## Hf1 S2 Se2 Ti1 [Pm, no. 6], As$_\text{Se}$ (next to 1 Hf and 2 Ti), site fraction 1/8
PBE+D3(BJ) results
lattice parameter a: 5.748 Å
lattice constant b: 3.546 Å
cell parameter along the c axis: 6.149 Å
average distance from the dopant site to its 3 nearest neighbors: 2.594 Å
atomic volume change ΔΩ/Ω$_0$: -1.726 %